Calculated properties

Formula & System & Theory & Remark & Lattice thermal conductivity κ$_{L}$ at room temperature for a boundary mean free path of 20 nm [W/m-K] & Lattice thermal conductivity κ$_{L}$ at room temperature for a boundary mean free path of 100 nm [W/m-K] & Lattice thermal conductivity κ$_{L}$ at room temperature for a boundary mean free path of 1000 nm [W/m-K] \\
\hline
4H-SiC & vanadium-for-Si substitution, 4H, site Si_k, q = -1, 2S = 2, n$_{def}$ = 1 × 10²⁰ cm⁻³, no phonon-carrier scattering, directional avg. & PBEsol (partly with r2SCAN force constants) + T-matrix and Boltzmann transport & the same calculation in r2SCAN missed its lab check on dopants that give free carriers; the defect's scattering is probably a little low; leaves out scattering by the defect's spin or reorientation; from a small supercell, whose images affect the defect strongly; sensitive to a small gap between the defect's levels & 25.2 & 54.0 & 97.2 \\